- Cu3TaTi2 (P3m1): LDA density of states within about 0.2 eV of the Fermi level 1.017 states/eV per atom
- SnGeO2Se2 (Cmmm): GGA-PBE density of states within about 0.2 eV of the Fermi level 0.432 states/eV per atom
- CoPtO2 (R-3m), -2.25% biaxial strain in the (0001) plane: GGA-PBE (remark: doubtful) density of states within about 0.2 eV of the Fermi level 0.229 states/eV per atom, energy relative to the unstrained cell 15.09 meV/atom
- PdCoNi2 (F-43m): optB88-vdW density of states within about 0.2 eV of the Fermi level 1.351 states/eV per atom, mean Fermi velocity 2.170 10⁵ m/s, spin polarisation near the Fermi level -74.77 %, largest spin moment on one atom 1.950 μB
- MnPd2Ge (Fm-3m), on the lattice of MnCo2Ge: r²SCAN density of states within about 0.2 eV of the Fermi level 0.362 states/eV per atom, mean Fermi velocity 6.975 10⁵ m/s, spin polarisation near the Fermi level -16.57 %, largest spin moment on one atom 3.625 μB
- purple plague (Al2Au), -1% uniaxial strain along [111]: GGA-PBEsol density of states within about 0.2 eV of the Fermi level 0.305 states/eV per atom, mean Fermi velocity 10.79 10⁵ m/s, energy relative to the unstrained cell 0.877 meV/atom, uniaxial stress, positive in tension -1.497 GPa
- Sn6PrLu (P4/mmm): r²SCAN density of states within about 0.2 eV of the Fermi level 0.699 states/eV per atom, spin polarisation near the Fermi level 36.28 %, largest spin moment on one atom 2.187 μB
- orthorhombic PtSi (Pnma), +3% biaxial strain in the (001) plane: GGA-PBE density of states within about 0.2 eV of the Fermi level 0.246 states/eV per atom, energy relative to the unstrained cell 20.42 meV/atom, mean in-plane stress, positive in tension 6.633 GPa